Simulation summary

bare m-HfO2(-111) surface, Cl atom (in ClOS; bonded to S, and to Hf of the surface) of reacted SOCl2 (split into ClOS (on Hf and O) and Cl (on Hf)), coverage 0.76 per nm² by r2SCAN ΔSCF on r2SCAN+rVV10 geometries (remark: its lab check passed, but had no case like this; other products may be lower) => core-level Cl 2p3/2 binding energy (from the vacuum level of the adsorbate-free surface, calibrated to one measured line) 204.12 eV
a-SiO2 with 2.1 OSiMe3/nm² and 2.1 OH/nm², Cl atom (bonded to Si of the surface) of reacted BCl3 (split into CH3BCl2 (with CH3 from the slab, with no bond to the surface) and Cl (on Si)), coverage 0.69 per nm² by r2SCAN ΔSCF on r2SCAN+rVV10 geometries (remark: its lab check passed, but had no case like this; one small patch, and a learned potential made the glass; the surface is metastable, as it has a lower form; other products may be lower) => core-level Cl 2p3/2 binding energy (from the vacuum level of the adsorbate-free surface, calibrated to one measured line) 204.58 eV